Calculated properties

In6Ga2Te3Se3S2 in Cm, no. 8 by rev-vdW-DF2 => E_mix (ref. In3GaSe3S and In3GaTe3S, both R3m) 4.823 meV atom⁻¹